Simulation summary

We ran DFT-r2SCAN on Al3S4 in C2/m, no. 12 and found that its lattice parameter a is 12.88 Å, its lattice parameter b is 3.495 Å, its unit-cell edge length c is 6.005 Å, its density is 2.821 g cm⁻³, its mean nearest-neighbor separation is 2.383 Å and its lattice angle β of the conventional cell is 114.4 degrees.